{"formula": "Cu4O3", "sg": "I41/amd", "case": "Cr substituting for Cu (2-fold site), 1 in 16", "xc": "HISS", "total magnetic moment per cell [μB]": 13}
{"formula": "orthorhombic Cs2Pt3S4", "sg": "Fmmm, No. 69", "case": "chlorine-on-sulfur substitution (ClS), 1 in 16", "xc": "r²SCAN", "total magnetic moment per cell [μB]": 1, "max. atomic spin moment ms [μB]": 0.182}
{"formula": "thortveitite-type In2Ge2O7", "sg": "C2/m, No. 12", "case": "beryllium-on-indium substitution (BeIn), 1 in 6", "xc": "GGA-PBEsol", "total magnetic moment per cell [μB]": 1, "max. atomic spin moment ms [μB]": 0.136}
{"formula": "ordered MoS0.5SeTe0.5", "case": "phosphorus-on-selenium substitution (PSe) (site 2 of 2) in a sheet, 1 in 12", "xc": "LDA", "total magnetic moment per cell [μB]": 0.999, "max. atomic spin moment ms [μB]": 0.347}
{"formula": "tetragonal ZnAl6SnN8", "sg": "P-42m, No. 111", "case": "lead-on-aluminum substitution (PbAl) (site 3 of 3), 1 in 12", "xc": "rVV10", "remark": "doubtful", "total magnetic moment per cell [μB]": 0.109, "max. atomic spin moment ms [μB]": 0.017}
{"formula": "rhombohedral LiThNSe", "sg": "R-3m, No. 166", "case": "lead-on-lithium substitution (PbLi), 1 in 8", "xc": "EV93", "remark": "doubtful: the moment doesn't fit the electron count, so bands are partly filled on this k-mesh", "total magnetic moment per cell [μB]": 0.771, "max. atomic spin moment ms [μB]": 0.094}
{"formula": "tetragonal Cr2Pd9Sb", "sg": "P4/mmm, No. 123", "case": "neutral antimony on the palladium site (SbPd) (site 1 of 4), 24-atom cell", "xc": "MS-PBEl", "remark": "doubtful", "total magnetic moment per cell [μB]": 13.78}
{"formula": "chalcopyrite CuAlTe2", "case": "manganese-on-aluminum substitution (MnAl), 1 in 10", "xc": "r2SCANh", "total magnetic moment per cell [μB]": 4, "max. atomic spin moment ms [μB]": 4.490}
{"formula": "tetragonal AlHfNbO6", "sg": "P4_2nm, No. 102", "case": "nitrogen-on-oxygen substitution (NO) (site 1 of 3), 4.17% N", "xc": "SOGGA", "total magnetic moment per cell [μB]": 1, "max. atomic spin moment ms [μB]": 0.518}
{"formula": "β1-K2ThF6", "case": "oxygen-on-fluorine substitution (OF) (10-fold site), 16.7% O", "xc": "rSCAN", "total magnetic moment per cell [μB]": 1, "max. atomic spin moment ms [μB]": 0.741}
{"formula": "θ-MnN", "case": "vanadium-on-manganese substitution, 1 in 16", "xc": "r²SCAN", "remark": "doubtful", "total magnetic moment per cell [μB]": 2.004}
{"formula": "rhombohedral ordered In0.25Al0.75P", "sg": "R3m, No. 160", "case": "neutral indium on the phosphorus site (InP) (site 1 of 4), 32-atom cell", "xc": "LAK", "remark": "doubtful", "total magnetic moment per cell [μB]": 0.222, "max. atomic spin moment ms [μB]": 0.045}
{"formula": "monoclinic ordered In0.6Ga0.4P", "sg": "C2, No. 5", "case": "neutral missing indium atom (VIn) (site 2 of 2), 30-atom cell", "xc": "LDA", "remark": "doubtful: the moment doesn't fit the electron count, so bands are partly filled on this k-mesh", "total magnetic moment per cell [μB]": 1.443, "max. atomic spin moment ms [μB]": 0.493}
{"formula": "CsTlZn2Sb2", "sg": "P-3m1", "case": "neutral Zn vacancy, 24-atom cell", "xc": "r²SCAN", "remark": "doubtful: the moment doesn't fit the electron count, so bands are partly filled on this k-mesh", "total magnetic moment per cell [μB]": 1.303, "max. atomic spin moment ms [μB]": 0.145}
{"formula": "tetragonal SrTiO3", "sg": "I4/mcm, No. 140", "case": "niobium-on-titanium substitution (NbTi), 1 in 8", "xc": "GGA-PBEsol", "remark": "doubtful", "total magnetic moment per cell [μB]": 0.221, "max. atomic spin moment ms [μB]": 0.029}
{"formula": "rhombohedral PtNi3O6", "sg": "R3, No. 146", "case": "neutral copper interstitial (Cu_{i}), 40-atom cell", "xc": "EV93", "remark": "doubtful: the moment doesn't fit the electron count, so bands are partly filled on this k-mesh", "total magnetic moment per cell [μB]": 1.792, "max. atomic spin moment ms [μB]": 1.432}